PBE run on MnK2S2 (Ibam), As atom occupying a S lattice site, x_As = 25% (remark: not the ground state) finished: net μ_spin per cell = 9 μ_B, largest local magnetic moment (spin contribution) = 3.774 μ_B
PBEsol run on macedonite (lead titanate), Ga atom occupying a Pb lattice site, x_Ga = 25% finished: net μ_spin per cell = 1 μ_B
PBEsol run on GeSi15 (Cm), neutral Si vacancy (site 7 of 15), 48-atom simulation cell (remark: doubtful: the moment doesn't fit the electron count, so bands are partly filled on this k-mesh) finished: net μ_spin per cell = 0.750 μ_B, largest local magnetic moment (spin contribution) = 0.113 μ_B
PBEsol run on silicon carbide (SiC) (I-4m2), B atom occupying a C lattice site, biaxial ε∥ = +1% on (001), doping level 1/27 (remark: doubtful: the moment doesn't fit the electron count, so bands are partly filled on this k-mesh) finished: net μ_spin per cell = 0.747 μ_B, largest local magnetic moment (spin contribution) = 0.114 μ_B
revPBE run on GaAlIn4P4As2 (P2), Sn atom occupying an As lattice site, 1/4 substitution (remark: doubtful) finished: net μ_spin per cell = 0.317 μ_B, largest local magnetic moment (spin contribution) = 0.109 μ_B
PBE run on tetragonal hafnium oxide, La atom occupying a Hf lattice site, biaxial ε∥ = +0.75% on (001), doping level 1/8 finished: net μ_spin per cell = 1 μ_B, largest local magnetic moment (spin contribution) = 0.098 μ_B
PBE run on SnSi3 (P-3m1), P atom occupying a Si lattice site (next to 4 Si), 1/24 substitution (remark: doubtful) finished: net μ_spin per cell = 0.121 μ_B, largest local magnetic moment (spin contribution) = 0.025 μ_B
LDA run on In4Se3S (P3m1), Br atom occupying a S lattice site, 1/4 substitution (remark: doubtful: the moment doesn't fit the electron count, so bands are partly filled on this k-mesh) finished: net μ_spin per cell = 0.549 μ_B, largest local magnetic moment (spin contribution) = 0.074 μ_B